First-principles data

Within r²SCAN, In<sub>2</sub>Ti<sub>5</sub>W<sub>3</sub> (P4/mmm) is found to have a density of 9.88 g/cm³, an energy above competing phases of 42 meV/atom, a cohesive energy of 5.36 eV/atom and a states at Fermi level of 0.71 per eV per atom.